HSE06 predicts that a neutral La vacancy (V_La) in Zn2Pt2La [P4/mmm] (30 atoms per supercell, pure elements as reference) (remark: doubtful: it includes the strain energy of another functional's geometry) has a formation energy of 4.46 eV.

HSE06 gives a neutral Se vacancy in Zr5Pb3Se [P63/mcm] (36-atom cell, from the pure elements) (remark: doubtful: it includes the strain energy of another functional's geometry) a formation energy of 2.17 eV.

rev-vdW-DF2 predicts that Sn8Cu7Au [P2/m] has a density of states within about 0.4 eV of the Fermi level of 0.335 states/eV per atom.

HSE06 gives the (11-20) surface of BaSrNCl [R3m] (11.8 Å film) a mean distance to the nearest neighbour of 2.603 Å, a distance between the film's outermost nuclei of 10.39 Å and a shortest distance between two atoms of 2.397 Å.

mBEEF predicts that Cu4Nb4TaSi4 [I4/m] has a density of states within about 0.4 eV of the Fermi level of 0.311 states/eV per atom.

HISS predicts that the (10-10) surface of CoPdSb2 [P-3m1] (13.7 Å film) has a work function of 4.83 eV.

LDA predicts that a neutral Pt vacancy (next to 1 As, 7 Cu and 4 Pt) in Pt6Cu5As [Immm] (36-atom cell) has a density of states within about 0.4 eV of the Fermi level of 0.481 states/eV per atom.

PBEsol+D3(BJ) gives the (001) surface of MgH2OCl2 [Pnma] (d_slab = 5.6 Å) a theoretical band gap of 4.36 eV.

r2SCAN+SOC predicts that the (100) surface of Al2VTi [I4/mmm] (d_slab = 5.8 Å) (remark: doubtful: the cells may be in different spin or electronic states, so their differences needn't come from the stated change) has a work function of 4.21 eV.

HSE12s predicts that the (101) surface of WTi4Ge3 [I4/mcm] (d_slab = 6.8 Å) (remark: doubtful: it includes the strain energy of another functional's geometry) has a surface energy of 2.12 J/m².

PBEsol+SOC gives Fe2YbGe2 [I4/mmm] (remark: 4f moments left out) a magnetic moment of 0.45 μB per atom.

vdW-DF3-opt2 predicts that Cd replacing Zn (Cd_Zn) (site 1 of 2) in Zn4MgO5 [Immm] (on 1 of 20 sublattice sites) (remark: doubtful: it includes the strain energy of another functional's geometry) has a substitution energy of 1.11 eV.